First-principles data

We ran the RPA on a reaction (on r²SCAN's orbitals) on rock-salt scandium monoantimonide (space group Fm-3m, no. 225) (reaction: uptake_H2) and found that its energy given off on taking up H2 by the RPA is 0.03 eV per molecule.
When titanium monoarsenide (space group P63/mmc, no. 194) (reaction: uptake_H2) is calculated with the RPA on a reaction (on r²SCAN's orbitals), the energy given off on taking up H2 by the RPA is 0.23 eV per molecule.
We ran the RPA on a reaction (on r²SCAN's orbitals) on the niobium molybdenum antimonide Nb11MoSb4 (space group P-4m2, no. 115) (reaction: uptake_H2) and found that its energy given off on taking up H2 by the RPA is 0.24 eV per molecule.
We ran the RPA on a reaction (on r²SCAN's orbitals) on CrB-type scandium monosilicide (reaction: uptake_H2) and found that its energy given off on taking up H2 by the RPA is 0.45 eV per molecule.